With DD-RSH-CAM, we obtain for Gd on C's site in Si2CN4 [Aea2] a distance from the Gd atom to its nearest neighbour, N (charge -1) of 2.01 Å and a displacement of the Gd atom from the lattice site (charge -1) of 1.78 Å.

Calculations on Gd on Al's site in Al7BN8 [Cm] (an ordered alloy, on the 4b site with 4 N neighbours at a mean 1.90 Å) with HSE06 yield a distance from the Gd atom to its nearest neighbour, N (charge +2) of 2.16 Å, a displacement of the Gd atom from the lattice site (charge +2) of 0.80 Å, a distance from the Gd atom to its nearest neighbour, N (charge 0) of 2.15 Å, a displacement of the Gd atom from the lattice site (charge 0) of 0.06 Å, a distance from the Gd atom to its nearest neighbour, N (charge -1) of 2.20 Å and a displacement of the Gd atom from the lattice site (charge -1) of 0.12 Å.

With HSE06, we obtain for Si-site Gd (Gd_{Si}) in α-Si3N4 (6c site, 4-fold coordinated by nitrogen, average site–N distance 1.74 Å) a distance from the Gd atom to its nearest neighbour, N (charge -5) of 2.15 Å and a displacement of the Gd atom from the lattice site (charge -5) of 0.93 Å.